A neutral Ti monovacancy in Hf2 S2 Se4 Ti1 [P-3m1, trigonal] (supercell size: 36 atoms) was studied in MVS, where its density of states within about 0.4 eV of the Fermi level equals 0.282 states/eV per atom.
Within SevenNet-0 (machine-learned potential), a neutral In antisite on the Ga site (site 1 of 2) in As5 Ga2 In4 P1 [Pm, monoclinic] (pure-element reservoirs, 24-atom supercell) is found to have a formation energy of 0.26 eV.
A neutral Pd vacancy (site 3 of 4) in BaPd8P2 [C2/m] (33-atom cell, from the pure elements) was studied in rev-vdW-DF2 (remark: doubtful: it includes the strain energy of another functional's geometry), where its formation energy equals 1.37 eV.
Within HSE06, the (100) Ca1 Cl1 In1 O2 surface [C2/m, monoclinic] (5.4 Å thick film) is found to have an electron affinity of 4.70 eV.
A neutral H interstitial in Pd2Ni intermetallic [I4/mmm, tetragonal] (supercell size: 27 atoms) was studied in r2SCAN+rVV10, where its net spin moment of the cell equals 14.5 μB.
La2Y3SbO8I2 [I4mm] was studied in SevenNet-l3i5 (machine-learned potential), where its shear modulus (Hill average) equals 18.78 GPa, its Young's modulus (Hill average) equals 51.16 GPa, its highest zone-centre vibration of the computed cell equals 608.8 cm⁻¹, its energy of mixing from LaY2O4I and LaSb2O4I in the P4/mmm structure equals -23.56 meV/atom and its Poisson's ratio (Hill average) equals 0.362.
Mn substituting for Mg in layered hexagonal MgMoN2 (x_Mn = 5.56%) was studied in HSE06, where its calculated widest gap near the Fermi level equals 1.187 eV, its calculated gap between filled and empty levels equals 1.187 eV, its net spin moment of the cell equals 5 μB and its largest spin moment on one atom equals 4.242 μB.
Ge substituting for Al in La2Ir4AlSn3 intermetallic [P-4m2, tetragonal] (substituted fraction x = 1/4) was studied in r2SCAN, where its density of states within about 0.4 eV of the Fermi level equals 0.569 states/eV per atom.
The (11-20) surface plane of Sc4RhAu2Ag intermetallic [R-3m, rhombohedral] (11.8 Å thick film) was studied in HSE06, where its calculated band gap equals 0.00 eV.
A freestanding sheet of S4 Se4 Sn3 Ta1 [Pm, monoclinic] (number of layers: 1) was studied in rVV10 (remark: doubtful), where its density of states within about 0.2 eV of the Fermi level equals 0.258 states/eV per atom.
The (100) surface plane of lutetium copper silicide LuCu2Si2 [I4/mmm, tetragonal] (5.8 Å thick film) was studied in HSEsol+SOC, where its work function equals 4.39 eV.
Within HSE06, a neutral Al antisite on the P site (site 2 of 3) in Al1 B2 In1 P4 [Pmm2, orthorhombic] (supercell size: 32 atoms) is found to have a calculated widest gap near the Fermi level of 0.845 eV and a calculated gap between filled and empty levels of 0.845 eV.
Within r2SCAN+rVV10, Pd substituting for Nb in LiNbO2 [P63/mmc] (1 in 8) is found to have a net spin moment of the cell of 1 μB and a largest spin moment on one atom of 0.130 μB.
Hf substituting for Bi (6-fold site) in scandium bismuth oxide ScBi3O6 [P2_1/c, monoclinic] (substituted fraction x = 1/12) was studied in GAM, where its calculated gap between filled and empty levels equals 0.610 eV.
Hf5NbRu4 [P4/mmm] was studied in HSE06, where its density of states within about 0.2 eV of the Fermi level equals 0.345 states/eV per atom.
Pb4SnS4Se [C2/m] was studied in r2SCAN+rVV10, where its calculated widest gap near the Fermi level equals 0.295 eV and its calculated gap between filled and empty levels equals 0.295 eV.